Computed values

| Formula | Space group | System | Method | N(E) within ~0.2 eV of E_F [states/eV per atom] |
|---|---|---|---|---|
| chromium carbide Cr3C2 | Cmcm, #63 | biaxially strained by +3% in the (001) plane, cell otherwise fixed | HSE12 | 0.400 |
| intermetallic LaAu4Sn3 | P4/mmm, #123 | - | r2SCAN+D3(BJ)-ATM+SOC | 0.400 |